Zn2SeTe in Pmm2, As substituting for Te (site 2 of 2), 16.7% As by r2SCAN+SOC => calculated largest energy gap near the Fermi level 0.956 eV, calculated energy of the lowest unoccupied state relative to the highest occupied state 0.000 eV; vs experimental value: undoped ZnSe0.5Te0.5 (alloy, F-43m): band gap = 2.12 eV
Ca₂GeP₂ in Cmc2₁, no. 36, neutral P_Ge defect, periodic cell with 30 atoms by hybrid DFT (HSE06) => calculated largest energy gap near the Fermi level 0.233 eV, calculated energy of the lowest unoccupied state relative to the highest occupied state 0.000 eV
Sr₂TeBr₂ in R-3m, no. 166, neutral Hᵢ defect, periodic cell with 35 atoms by HSE06+D3(BJ) (remark: doubtful) => calculated largest energy gap near the Fermi level 1.818 eV
Na5CuO2Te in P4/mmm, As substituting for Te, 1 in 4 by r2SCANh => calculated largest energy gap near the Fermi level 1.646 eV, calculated energy of the lowest unoccupied state relative to the highest occupied state 0.000 eV, net μ_spin per cell 1 μ_B, maximum atom-resolved spin moment 0.595 μ_B
MgCrP₂O₇ in C2, no. 5 by B3LYP => calculated largest energy gap near the Fermi level 4.181 eV, calculated energy of the lowest unoccupied state relative to the highest occupied state 4.181 eV, maximum atom-resolved spin moment 3.392 μ_B
Cd6S4SeTe in R3, Hg substituting for Cd (next to 3 S and 1 Se), 1 in 12 by DFT (r2SCAN) => calculated largest energy gap near the Fermi level 0.997 eV, calculated energy of the lowest unoccupied state relative to the highest occupied state 0.997 eV
strontium metasilicate (SrSiO₃) in Pm-3m, no. 221, Ta_Sr defect, on 1 of 7 sublattice sites by DD-r2SCANH (remark: doubtful: the moment doesn't fit the electron count, so bands are partly filled on this k-mesh) => calculated largest energy gap near the Fermi level 3.081 eV, calculated energy of the lowest unoccupied state relative to the highest occupied state 0.000 eV, net μ_spin per cell 1.5 μ_B, maximum atom-resolved spin moment 1.262 μ_B
MgScAg₂F₇ in Imm2, no. 44, Br_F defect (site 1 of 6), on 1 of 28 sublattice sites by DD-RSH-CAM => calculated largest energy gap near the Fermi level 6.521 eV, calculated energy of the lowest unoccupied state relative to the highest occupied state 6.521 eV